{"formula": "wurtzite GaN", "case": "Be–Mg defect pair (Be_i–Mg_Ga), charge +1, Cs symmetry, local vibrational mode: the 6th highest of 8, in a phonon gap", "xc": "r²SCAN", "mode kinetic energy fraction on N at 1.66 Å from the defect's Be": 0.29, "mode kinetic energy fraction on N at 1.67 Å from the defect's Be": 0.28, "KE(defect Be)/KE(mode)": 0.15, "mode kinetic energy fraction on N at 1.71 Å from the defect's Be": 0.08, "greater of the fractional contributions to the mode kinetic energy from the 2 Ga neighbours 2.26 Å away from the Be of the defect": 0.05, "lower of the kinetic energy distribution (KED) fractions for the 2 gallium atoms 2.26 Å from the defect's beryllium": 0.04}